Computed values

When the (0 1 1) face of orthorhombic Tb₂Ni₂Zn (space group No. 71) (spin polarization neglected) is calculated with r2SCAN, the work function φ is 2.92 eV.

We ran r2SCAN on monoclinic Li₂SbF₅ (space group No. 8) and found that its largest principal effective mass of holes is 3.92 m₀, its VB1–VB2 splitting at the VBM is 2.19 eV, its smallest energy separation to the next band among states near the valence band maximum is 2.06 eV and its energy separation between the VBM and the opposite-spin valence band edge is 0.00 eV.

When trigonal MgCdSeS (space group No. 156) (temperature: 300, mass of: Cd, mass: 200.6) is calculated with Boltzmann equation in r2SCAN+rVV10, with Cd's mass set to 200.6, the off-diagonal share of the phonon thermal conductivity at 300 K from r2SCAN Boltzmann transport with one atomic species assigned a different mass is 0.87 %, the four-phonon contribution to the total scattering rate of heat-carrying phonons at 300 K with one element's mass modified (BTE, r2SCAN) is 20.6 %, the Λ50 at 300 K (phonon BTE, r2SCAN, mass of one element changed) is 29.7 nm, the r2SCAN phonon thermal conductivity in the a direction at 300 K from Boltzmann transport theory with one element's mass artificially altered is 8.84 W/mK, the b-axis lattice thermal conductivity at 300 K (BTE, r2SCAN) with the atomic mass of one element changed is 8.84 W/mK and the lattice thermal conductivity along the c axis at 300 K (BTE, r2SCAN, one element's mass modified) is 5.77 W/mK.

We ran r2SCAN with the gap of HSE06, with independent particles on orthorhombic Ba₂Si₅N₈ (space group No. 31) and found that its n_max at 532 nm is 2.16.

We ran r2SCAN on the (100) surface of B2 ScAg (space group Pm-3m) and found that its surface energy γ is 1.44 J/m².

When rhombohedral Cu₃TaSe₃S (space group No. 160) is calculated with r2SCAN, the density is 5.98 g/cm³, the energy above the convex hull of competing phases is -1 meV per atom and the crystal binding energy relative to isolated atoms is 4.40 eV per atom.

We ran HSEsol on Be2Ge2Sb3P (space group C2) and found that its theoretical minimum direct band gap is 0.93 eV, its density is 5.17 g/cm³ and its energy above the convex hull of competing phases is 47 meV per atom.

When LiLu4Ge4 (space group Pnma) is calculated with r2SCAN, the bulk modulus is 80 GPa.

When Cd4ZnSe5 (space group R3m) is calculated with HSE06, the theoretical band gap is 1.57 eV.

We ran r2SCAN on the (2 0 1̄) face of monoclinic RbAlTi₃O₈ (space group No. 8) (remark: may be polar) and found that its surface energy γ is 1.31 J/m².

When As (space group Im-3m) is calculated with r2SCAN, with independent particles, the Im(ñ) of the film at 193 nm is 2.29, the film refractive index at 193 nm is 0.73 and the film thickness required to reach an optical density of 3 at 193 nm is 50 nm.

We ran HSE06 on ZnInAsTe (space group R3m) and found that its formation energy from the elements is -0.47 eV per atom.

When the (0 0 1) face of tetragonal LiBeAs (space group No. 129) is calculated with r2SCAN+rVV10, the surface energy γ is 0.49 J/m².

When the (1 1 0) face of orthorhombic RhIrB (space group No. 62) is calculated with r2SCAN, the surface energy γ is 2.37 J/m².

We ran r2SCAN+U with independent particles and r2SCAN+U's gap, at long wavelengths on beta-copper tetraborate and found that its independent-particle birefringence Δn in the long-wavelength limit is 0.112 and its zero-frequency IPA refractive index n(0) is 1.84.

When tetragonal BaAu₂S₂ (space group No. 141) is calculated with Boltzmann equation in r2SCAN+rVV10, the relative coherence contribution to the lattice thermal conductivity at 300 K (BTE, r2SCAN) is 9.81 %, the lattice thermal conductivity anisotropy ratio κ_max/κ_min at 300 K (BTE, r2SCAN) is 1.91, the lowest directional κL at 300 K (r2SCAN, phonon BTE) is 0.93 W/mK, the r2SCAN BTE mode-averaged phonon linewidth normalized by frequency at 300 K is 2.19 % and the lattice thermal conductivity (κxx + κyy + κzz)/3 at 300 K (r2SCAN, BTE) is 1.50 W/mK.

We ran LDA on orthorhombic TaRh₆In₅ (space group No. 65) and found that its magnetization M is 0.00 μ_B/atom.

We ran HSE06+D3 on (CH3NH3)2HgBr4 (space group Cmce) and found that its theoretical minimum direct band gap is 2.63 eV, its density is 3.16 g/cm³ and its energy above the convex hull of competing phases is 53 meV per atom.

When monoclinic K₄Fe₂O₅ (space group No. 14) is calculated with r2SCAN, the density is 3.17 g/cm³, the energy above the convex hull of competing phases is -10 meV per atom and the crystal binding energy relative to isolated atoms is 4.15 eV per atom.

When Ca4ZnO5 (space group I4) is calculated with r2SCAN, the magnetization M is 0.00 μ_B/atom.

When hexagonal Ru₇B₃ (space group No. 186) is calculated with r2SCAN, the r2SCAN resistivity of a square wire of width 8 nm at 300 K, including any spin-orbit correction is 119.4 μΩ cm, the Drude relaxation time at 300 K (r2SCAN, with any spin-orbit correction) is 4.9 fs, the phonon contribution to the resistivity at 77 K from Ziman's formula with the r2SCAN functional and any spin-orbit coupling (SOC) correction is 19.06 μΩ cm, the unscreened plasma frequency (r2SCAN, spin-orbit corrected where applicable) is 2.72 eV, the phonon-limited TCR at 300 K (r2SCAN, including any SOC correction) is 0.376 % per K and the resistivity along the most resistive direction divided by that along the least resistive (r²SCAN, any spin-orbit correction included) is 1.45.

We ran HSE06 on orthorhombic MgZnSnO₄ (space group No. 74) and found that its theoretical minimum direct band gap is 3.98 eV.

We ran r2SCAN+U on Mg8Mn3O11 (space group R-3m) and found that its site magnetic moment (max.) is 4.24 Bohr magnetons, its magnetization is 0.00 T and its energetic preference for ferromagnetism over the lowest-lying alternative ordering is -48 meV per magnetic atom.

We ran Boltzmann equation in the hybrid HSE06 on monoclinic Au₃SnAs₇ (space group No. 11) (remark: without scattering by electrons; metallic, and in good metals electrons carry most of the heat; the lattice part leaves out scattering by electrons, so may be too high) and found that its HSE06 anisotropy ratio (max/min) of the lattice thermal conductivity at 300 K is 1.23, its HSE06 lattice thermal conductivity along the least conductive direction at 300 K is 1.37 W/mK and its direction-averaged lattice thermal conductivity κ_lat at 300 K from the HSE06 phonon BTE is 1.56 W/mK.

We ran HSE06 on K2Ti4O9 (space group C2/m) and found that its formation energy from the elements is -2.98 eV per atom.

We ran r2SCAN on cubic Ho₃Ni₆Ga₂ (space group No. 229) and found that its bulk modulus is 114 GPa.

We ran HSE06 on monoclinic YAl₃N₄ (space group No. 8) and found that its theoretical minimum direct band gap is 4.29 eV, its theoretical fundamental gap including spin–orbit effects is 3.72 eV, its density is 3.86 g/cm³ and its energy above the convex hull of competing phases is 273 meV per atom.

When chalcopyrite cadmium silicon arsenide (space group No. 122) is calculated with an optimally tuned hybrid (PBE-based), the tuned percentage of short-range HF exchange is 25.2 % and the spread of the Wannier function used for tuning is 3.61 Å².

When the (1 1 6) face of tetragonal NbNi₅Cu₂ (space group No. 139) (spin polarization neglected) is calculated with r2SCAN, the work function φ is 4.72 eV.

We ran hybrid HSE06, Reuss's bound at 300 K on tetragonal Cu₂InBSe₄ (space group No. 121) and found that its HSE06 bulk modulus (Reuss average) at 300 K is 69.2 GPa.

When tetragonal FeBi₂ (space group No. 140) is calculated with r2SCAN, the site magnetic moment (max.) is 3.00 Bohr magnetons, the magnetization is 0.00 T, the absolute spin polarisation at the Fermi level is 0.00 % and the energetic preference for ferromagnetism over the lowest-lying alternative ordering is -24 meV per magnetic atom.

When NaGaTe2 (space group I4/mcm) is calculated with r2SCANh, the formation energy from the elements is -0.75 eV per atom.